Computed values

| compound | case | method | remark | result |
|---|---|---|---|---|
| atomistic model 2 of SiO₂ on the (110) surface of silicon | Si dangling bond (backed by three O) (charge 0; spin moment 1 μB; 3.5 Å into the amorphous SiO2 from the interface; nearest its centre are Si at 0.0 Å, O at 1.6 Å and O at 1.6 Å) in a stack | PBEsol on HSE06 geometries | atoms' shifts narrowly missed their lab check; one small model of the interface | defect-induced Si 2p BE shift in the initial-state approximation (one atom, 0.0 Å from the defect center) 0.35 eV; defect-induced O 1s BE shift without final-state effects (one atom 1.6 Å from the defect center, lower signed value of the 2 site types there) 0.09 eV; defect-induced ΔE_B(O 1s) (initial state, one atom 1.6 Å from the defect center, higher of 2 distinct values there) 0.15 eV; defect-induced O 1s BE shift in the initial-state approximation (one atom, 1.7 Å from the defect center) 0.13 eV; defect-induced Si 2p BE shift in the initial-state approximation (one atom, 3.0 Å from the defect center) 0.01 eV; defect-induced initial-state Si 2p binding-energy shift averaged over 2 atoms 3.2 Å from the defect center 0.03 eV |
| (001) silicon with HfO₂ over a nitrogen-containing SiO₂ interlayer | Si dangling bond (backed by three Si) (charge +1; 1.3 Å into the Si from the Si/SiO2 interface at the channel's upper face; nearest its centre are Si at 0.0 Å, Si at 2.3 Å and Si at 2.3 Å) in a stack | PBEsol on HSE06 geometries | atoms' shifts narrowly missed their lab check; one small model of the interface | defect-induced Si 2p BE shift in the initial-state approximation (one atom, 0.0 Å from the defect center) 1.38 eV; initial-state Si 2p BE shift due to the defect for the atom with the 3rd highest of 3 distinct values 2.3 Å from its center 0.27 eV; initial-state ΔBE(Si 2p) due to the defect (single atom, 2nd highest ΔBE of 3 site types 2.3 Å from defect center) 0.39 eV; defect-induced Si 2p core-level binding energy shift (initial-state approximation, single atom at 2.3 Å from the defect centre, highest-valued of 3 groups there) 0.72 eV; defect-induced O 1s BE shift in the initial-state approximation (one atom, 2.8 Å from the defect center) 0.38 eV; defect-induced Si 2p BE shift without final-state effects (one atom 3.0 Å from the defect center, lower signed value of the 2 site types there) 0.39 eV |
| orthorhombic HfO2(100) on amorphous SiO2 | interstitial O (charge -2; 4.1 Å into the amorphous SiO2 from the interface; nearest its centre are O at 0.0 Å, Si at 1.6 Å and Si at 1.7 Å) in a stack | PBEsol on HSE06 geometries | atoms' shifts narrowly missed their lab check; one small model of the interface; atoms move off their sites | defect-induced Si 2p BE shift in the initial-state approximation (one atom, 1.6 Å from the defect center) -0.86 eV; defect-induced Si 2p BE shift in the initial-state approximation (one atom, 1.7 Å from the defect center) -1.37 eV; defect-induced O 1s BE shift in the initial-state approximation (one atom, 2.4 Å from the defect center) -2.47 eV; defect-induced O 1s BE shift without final-state effects (one atom 2.5 Å from the defect center, lower signed value of the 2 site types there) -1.84 eV; defect-induced ΔE_B(O 1s) (initial state, one atom 2.5 Å from the defect center, higher of 2 distinct values there) -0.96 eV; defect-induced O 1s BE shift in the initial-state approximation (one atom, 2.7 Å from the defect center) -0.64 eV |
| SiO2 on 4H-SiC(1-100) | Si dangling bond (backed by three C) with added F (charge 0; 0.3 Å into the amorphous SiO2 from the interface; nearest its centre are F at 0.8 Å, Si at 0.8 Å and C at 2.2 Å) in a stack | PBEsol on HSE06 geometries | atoms' shifts narrowly missed their lab check; one small model of the interface | average initial-state Si 2p BE shift due to the defect for the 3 atoms in the higher-valued of 2 groups 3.1 Å from its center 0.02 eV; defect-induced initial-state O 1s binding-energy shift averaged over 2 atoms 3.2 Å from the defect center -0.03 eV; defect-induced Si 2p BE shift in the initial-state approximation (one atom, 3.2 Å from the defect center) 0.04 eV; defect-induced O 1s BE shift in the initial-state approximation (one atom, 3.4 Å from the defect center) -0.02 eV; defect-induced initial-state Si 2p binding-energy shift averaged over 3 atoms 3.6 Å from the defect center 0.03 eV; defect-induced Si 2p BE shift in the initial-state approximation (one atom, 3.7 Å from the defect center) 0.06 eV |